Task: estimate the RPBE at r2SCAN's lattice result for the B_{C}-S_{C} complex in 4H-carborundum (4H polytype, charge +1, Cs symmetry, atom: the defect's B, with 4 Si as neighbours).
Answer: single-atom (Einstein) wavenumber (stiffest axis, with all other atoms held) 854 cm-1